First-principles data

BeGeTeO6 in P4_2nm
functional: r²SCAN+rVV10
net magnetic moment μ: 0.00 μ_B/atom

ZrAs in Cmcm
functional: r2SCAN meta-GGA
remark: the magnetic order is undecided
net magnetic moment μ: 0.09 μ_B/atom

LaAg35 in P-6m2
functional: DFT-LDA
net magnetic moment μ: 0.00 μ_B/atom

Ni3Cu2Ga5 in P4/mmm
functional: r2SCAN meta-GGA
net magnetic moment μ: 0.00 μ_B/atom

LaNiSn3 in Cmmm
functional: r2SCAN meta-GGA
net magnetic moment μ: 0.00 μ_B/atom

KTi2W5Bi in P4/nmm
functional: r²SCAN+rVV10
net magnetic moment μ: 0.00 μ_B/atom

BiF3 in P6_3/mmc
functional: r²SCAN+D4
net magnetic moment μ: 0.00 μ_B/atom

Rb3BAs2 in C2/c
functional: r²SCAN+rVV10
net magnetic moment μ: 0.00 μ_B/atom

Tl2W2O7 in P2_1/c
functional: r2SCAN meta-GGA
net magnetic moment μ: 0.00 μ_B/atom

Sc2Zr3GeS10 in C2/m
functional: r2SCAN meta-GGA
net magnetic moment μ: 0.00 μ_B/atom

Y11W12SiO48 in P1
functional: HSE06 hybrid DFT
remark: the magnetic order is undecided
net magnetic moment μ: 0.07 μ_B/atom

InAl3Te6 in P1
functional: r²SCAN+rVV10
net magnetic moment μ: 0.00 μ_B/atom

K2SbAs in P2_1/c
functional: r²SCAN+rVV10
net magnetic moment μ: 0.00 μ_B/atom

In2Ta4N3 in P-6m2
functional: HSEsol
net magnetic moment μ: 0.00 μ_B/atom

La2Bi4O9 in P1
functional: r2SCAN meta-GGA
net magnetic moment μ: 0.00 μ_B/atom

AgPb3BiTe5 in Cm
functional: r²SCAN+rVV10
net magnetic moment μ: 0.00 μ_B/atom

C14 PrOs2
functional: r²SCAN+rVV10
remark: 4f moments left out
net magnetic moment μ: 0.00 μ_B/atom
experiment: saturation moment per atom 0.487 μB

Li2Ba3Cu2MgGe2SiS12 in P1
functional: r2SCAN meta-GGA
net magnetic moment μ: 0.00 μ_B/atom

Bi2SeS2 in Pnma
functional: r²SCAN+rVV10
net magnetic moment μ: 0.00 μ_B/atom

Ru2Ga5Ge in Pnnm
functional: DFT (PBEsol)
net magnetic moment μ: 0.00 μ_B/atom

La16Rh15In8B in Imm2
functional: DFT (PBEsol)
net magnetic moment μ: 0.00 μ_B/atom

V2O5 in P3_112
functional: r2SCAN meta-GGA
net magnetic moment μ: 0.00 μ_B/atom

BC35N2 in Cm
functional: r²SCAN+rVV10
net magnetic moment μ: 0.01 μ_B/atom

Ba5Ta4O15 in P6_3mc
functional: HSE06 hybrid DFT
net magnetic moment μ: 0.00 μ_B/atom